Computed values

KNbTeO6 [Pnma]
functional: r2SCANh
net magnetic moment: 0.00 μB per atom

CsClO<sub>4</sub>·H<sub>2</sub>O [C2, #5]
functional: r2SCAN+rVV10
net magnetic moment: 0.00 μB per atom